Q: What does DFT (r2SCAN) give for cubic barium chromium molybdenum oxide Ba2CrMoO6 (space group Fm-3m)?
A: The density is 6.75 g/cm³, the energy above competing phases is 12 meV/atom, the cohesive energy is 5.76 eV/atom and the states at Fermi level is 0.23 per eV per atom.

Task: estimate the DFT (PBEsol) result for rhombohedral Sc2Ti3CH2 (space group R-3m).
Answer: density 3.83 g/cm³ and states at Fermi level 0.77 per eV per atom

Task: estimate the DFT (PBE) result for hexagonal Dy-Ni-Pd-Sn compound Dy3NiPd2Sn3 (space group P-62m).
Answer: density 9.67 g/cm³, energy above competing phases -20 meV/atom and states at Fermi level 0.35 per eV per atom

Q: What does DFT (r2SCAN) give for tetragonal Ti-Pt compound TiPt2 (space group I4/mmm)?
A: The density is 15.57 g/cm³, the energy above competing phases is 87 meV/atom, the cohesive energy is 6.25 eV/atom and the states at Fermi level is 0.63 per eV per atom.

Q: What does DFT (PBE) give for orthorhombic titanium vanadium chloride TiVCl6 (space group Pnn2)?
A: The density is 2.63 g/cm³, the energy above competing phases is 34 meV/atom and the cohesive energy is 3.87 eV/atom.

Task: estimate the r²SCAN+rVV10 result for LaSbTe (space group Pnma).
Answer: density 6.87 g/cm³, energy above competing phases -104 meV/atom, cohesive energy 4.67 eV/atom and states at Fermi level 0.054 per eV per atom

Q: What does DFT (r2SCAN) give for cubic Hf-Cd compound Hf3Cd (space group Pm-3n)?
A: The density is 12.64 g/cm³, the cohesive energy is 5.01 eV/atom and the states at Fermi level is 0.868 per eV per atom.

Q: What does DFT (r2SCAN) give for Ba2BiCuO6 (space group Fm-3m)?
A: The density is 7.69 g/cm³, the cohesive energy is 4.50 eV/atom and the states at Fermi level is 0.09 per eV per atom.

Task: estimate the DFT (r2SCAN) result for NaZnZr2F11 (space group C2/m).
Answer: density 3.74 g/cm³, energy above competing phases 4 meV/atom and cohesive energy 5.21 eV/atom

Task: estimate the DFT (r2SCAN) result for cubic calcium samarium nitride CaSm3N (space group Pm-3m).
Answer: density 6.23 g/cm³, energy above competing phases 170 meV/atom and states at Fermi level 0.93 per eV per atom

Q: What does DFT (r2SCAN) give for rhombohedral lutetium scandium copper germanide Lu2Sc3Cu5Ge5 (space group R3m)?
A: The density is 7.57 g/cm³, the energy above competing phases is 26 meV/atom and the states at Fermi level is 0.12 per eV per atom.

Task: estimate the DFT (PBE) result for cubic silver magnesium iodide Ag2MgI4 (space group Fd-3m).
Answer: density 5.10 g/cm³, energy above competing phases 90 meV/atom and cohesive energy 2.21 eV/atom